With GGA-PBEsol, we obtain for a (001) surface slab of Cu-Sn compound Cu$_{3}$Sn (about 10 Å thick, with Al for the outermost Sn) (remark: doubtful) a density of states within about 0.2 eV of the Fermi level of 0.351 states/eV per atom.
Calculations on a 2D sheet of LaGeI (#164) (2 layers) with rVV10 (remark: doubtful) yield a density of states within about 0.2 eV of the Fermi level of 0.358 states/eV per atom.
Calculations on AuSn5P4 (I4/mmm) with DFT-LDA yield a density of states within about 0.2 eV of the Fermi level of 0.384 states/eV per atom.
Calculations on the (001) surface of AuSn4Sb (C2/c) (8.8 Å film) with HISS yield a density of states within about 0.2 eV of the Fermi level of 0.400 states/eV per atom.
Calculations on the (11$\bar{2}$0) face of hafnium zirconium nitride Hf$_{2}$ZrN$_{2}$ (#160) (11.2 Å film) with TASK yield a density of states within about 0.2 eV of the Fermi level of 0.397 states/eV per atom.
Calculations on the lanthanum palladium phosphide La$_{2}$Pd$_{4}$P$_{3}$ (#119) with r²SCAN yield a density of states within about 0.2 eV of the Fermi level of 0.223 states/eV per atom.
Calculations on the yttrium carbide Y$_{3}$C (#166) with optB88-vdW yield a density of states within about 0.2 eV of the Fermi level of 1.122 states/eV per atom and a mean Fermi velocity of 1.854 10⁵ m/s.
With HSE, we obtain for the cobalt digermanide(100) surface (#12) (3.6 Å film) (remark: doubtful) a density of states within about 0.2 eV of the Fermi level of 0.357 states/eV per atom.
Calculations on the (110) face of V-Mo-Rh compound V$_{3}$Mo$_{2}$Rh (#123) (8.6 Å film) with HSE yield a density of states within about 0.2 eV of the Fermi level of 0.793 states/eV per atom.
With HSE03, we obtain for the TiNb$_{3}$CN$_{3}$(11$\bar{2}$0) surface (#160) (7.7 Å film) a density of states within about 0.2 eV of the Fermi level of 0.293 states/eV per atom.
With optB88-vdW, we obtain for NbIr4Al5 (P4/mmm) a density of states within about 0.2 eV of the Fermi level of 0.252 states/eV per atom.
With HISS, we obtain for the Nb-Au compound Nb$_{3}$Au$_{2}$ (#139) a density of states within about 0.2 eV of the Fermi level of 0.491 states/eV per atom.
Calculations on the (001) face of zirconium niobium antimonide ZrNbSb (#139) (14.9 Å film) with mBEEF yield a density of states within about 0.2 eV of the Fermi level of 0.627 states/eV per atom.
With GGA-PBEsol, we obtain for a (110) surface slab of V-Ir compound VIr$_{8}$ (about 11 Å thick ({100} on the underlying cubic axes), with Rh for the outermost Ir) a density of states within about 0.2 eV of the Fermi level of 1.159 states/eV per atom.
Calculations on the (10$\bar{1}$0) face of Y-Zr-Ir compound Y$_{2}$ZrIr$_{3}$ (#194) (4.9 Å film) with r2SCAN+SOC yield a density of states within about 0.2 eV of the Fermi level of 0.949 states/eV per atom.
With r²SCAN, we obtain for the (010) face of Ag-Cu-Al compound Ag$_{2}$CuAl$_{2}$ (#44) (5.6 Å film) a density of states within about 0.2 eV of the Fermi level of 0.411 states/eV per atom.
Calculations on the (110) face of La-Y-Ag compound LaY$_{3}$Ag$_{2}$ (#123) (5.1 Å film) with r²SCAN yield a density of states within about 0.2 eV of the Fermi level of 1.119 states/eV per atom.
Calculations on a (010) surface slab of AuAsTe (about 8 Å thick (on the ordered crystal's own axes), with Bi for the outermost As) with HSE03 yield a density of states within about 0.2 eV of the Fermi level of 0.336 states/eV per atom.
With HISS, we obtain for the (010) surface of Nb8Fe (Fmmm) (14.5 Å film) a density of states within about 0.2 eV of the Fermi level of 0.730 states/eV per atom.
Calculations on the (100) face of La-Cu compound La$_{3}$Cu (#44) (9.0 Å film) with WC yield a density of states within about 0.2 eV of the Fermi level of 1.327 states/eV per atom.
Calculations on the (10-10) surface of MnCoGe (P-62m) (5.3 Å film) with GGA-PBEsol yield a density of states within about 0.2 eV of the Fermi level of 0.755 states/eV per atom, a spin polarisation near the Fermi level of -14.75 % and a largest spin moment on one atom of 3.417 μB.
Calculations on the (10-10) surface of Zr3N (R-3c) (8.1 Å film) with HSEsol yield a density of states within about 0.2 eV of the Fermi level of 0.551 states/eV per atom.
With WC, we obtain for the (110) face of Sr-Ca-Au-Ag compound SrCaAuAg (#216) (5.2 Å film) (remark: doubtful) a density of states within about 0.2 eV of the Fermi level of 0.704 states/eV per atom.
With HSE, we obtain for a (001) film of Mg2Sc2Zr (about 11 Å thick (on the ordered crystal's own axes), with Ag for the outermost Mg) a density of states within about 0.2 eV of the Fermi level of 0.728 states/eV per atom.
Calculations on the (110) surface of Zr4PdAu (P4/mmm) (9.3 Å film) with GGA-PBEsol yield a density of states within about 0.2 eV of the Fermi level of 1.234 states/eV per atom.
Calculations on the Sc$_{2}$GeS(10$\bar{1}$0) surface (#166) (4.3 Å film) with HISS+SOC yield a density of states within about 0.2 eV of the Fermi level of 0.253 states/eV per atom.
With SOGGA, we obtain for the (100) face of titanium iridium germanide Ti$_{2}$IrGe$_{2}$ (#128) (9.6 Å film) a density of states within about 0.2 eV of the Fermi level of 0.616 states/eV per atom.
Calculations on the (010) face of Sc-Rh compound Sc$_{3}$Rh (#62) (8.4 Å film) with r²SCAN yield a density of states within about 0.2 eV of the Fermi level of 1.350 states/eV per atom.
With r2SCAN+D3(BJ), we obtain for the (110) face of Mg-Y-Pd compound MgYPd$_{2}$ (#123) (7.1 Å film) a density of states within about 0.2 eV of the Fermi level of 0.519 states/eV per atom.
With r2SCAN+SOC, we obtain for the (11-20) surface of TiTa2NbMo4 (R-3m) (9.0 Å film) a density of states within about 0.2 eV of the Fermi level of 0.913 states/eV per atom.
Calculations on the (110) surface of MgTiZn2 (Fm-3m) (11.1 Å film) with HSE yield a density of states within about 0.2 eV of the Fermi level of 0.407 states/eV per atom.
With r²SCAN, we obtain for the (100) face of V-Au compound V$_{5}$Au (#65) (4.4 Å film) a density of states within about 0.2 eV of the Fermi level of 1.246 states/eV per atom.